First-principles data

* interstitial N at the coincidence interface of Al3Sc(111) with two sheets of graphene, 1 solute per 0.87 nm², 3:16 surface-cell coincidence, twist 30°, graphene strain 1.8% and 1.8%: r2SCAN+rVV10 (remark: not checked against measurements; an idealized interface, with no sites tried inside the graphene) E$_{seg}$,FS (interstitial site in bulk Al$_{3}$Sc, solute on the Al$_{3}$Sc fracture surface, negative if favourable) -0.62 eV
* interstitial O at the coincidence interface of Al3Sc(111) with Ta-terminated WC-type TaN(0001), one solute atom per 0.87 nm², matched at 1:4 surface cells, rotated by 0°, TaN strained by -1.6% and -1.6%: r2SCAN meta-GGA (remark: not checked against measurements; an idealized interface, with no sites tried inside the TaN; the host has moments that may be an artifact; the conductor would break within itself first) E$_{seg}$,FS (interstitial site in bulk Al$_{3}$Sc, solute on the Al$_{3}$Sc fracture surface, negative if favourable) -1.68 eV
* interstitial C at the coincidence interface of Al3Sc(111) with N-terminated TiN(111), one solute atom per 0.87 nm², matched at 1:4 surface cells, rotated by 0°, TiN strained by -3.4% and -3.4%: r2SCAN meta-GGA (remark: not checked against measurements; an idealized interface, with no sites tried inside the TiN; the conductor would break within itself first) surface segregation energy of an interstitial solute from bulk Al$_{3}$Sc onto the TiN fracture surface (< 0 when bound) -0.88 eV